A neutral Mn vacancy in MnCoP6 (C2/m) (32-atom cell) was studied in HISS, where its density of electronic states g(E) within roughly 0.4 eV on either side of the Fermi level equals 0.116 states/eV per atom, its spin polarization P close to the Fermi level equals -13.76 %, its net magnetic moment of the simulation cell (spin only) equals 8.215 μ_B and its maximum site-projected spin moment equals 3.464 μ_B.

Within r2SCAN, Ru2NiAl2 (I4mm) is found to have a density of electronic states g(E) within roughly 0.4 eV on either side of the Fermi level of 1.000 states/eV per atom.

The neutral H interstitial (H_i) in TaWMo2N4 (P-3m1) (simulation box of 32 atoms) was studied in LDA, where its density of electronic states g(E) within roughly 0.4 eV on either side of the Fermi level equals 0.360 states/eV per atom.

Y incorporated on the Zr sublattice (Y_Zr) (site 3 of 3) in Zr5Ru (P4/mmm) (substituted fraction x = 1/20) was studied in r2SCAN, where its density of electronic states g(E) within roughly 0.4 eV on either side of the Fermi level equals 1.079 states/eV per atom.

Within PBEsol, Hf3Pd3BiSb2 (P-62m) is found to have a density of electronic states g(E) within roughly 0.4 eV on either side of the Fermi level of 0.600 states/eV per atom.

A neutral W vacancy defect (Vac_W) (site 1 of 2) in TiTa3W2N6 (P3m1) (simulation box of 48 atoms) was studied in r²SCAN+rVV10, where its density of electronic states g(E) within roughly 0.4 eV on either side of the Fermi level equals 0.227 states/eV per atom, its spin polarization P close to the Fermi level equals -27.35 %, its net magnetic moment of the simulation cell (spin only) equals 2.699 μ_B and its maximum site-projected spin moment equals 0.385 μ_B.

Within PBEsol, Bi incorporated on the S sublattice (Bi_S) in luzonite Cu3AsS4 (substituted fraction x = 1/16) is found to have a density of electronic states g(E) within roughly 0.4 eV on either side of the Fermi level of 0.337 states/eV per atom.

A neutral Al antisite on the Cu site (Al_Cu) in Ti4CuAl (P4/mmm) (simulation box of 24 atoms) was studied in LDA, where its density of electronic states g(E) within roughly 0.4 eV on either side of the Fermi level equals 0.974 states/eV per atom.